Calculated properties

According to DFT-r2SCAN, WGeSi in Cmcm has an a of 4.627 Å, a b lattice parameter of 7.987 Å, a unit cell dimension c of 4.624 Å, a calculated density of 11.06 g/cc, an average nearest-neighbor distance of 2.624 Å and a shortest W–neighbor distance in the first coordination shell of 2.637 Å.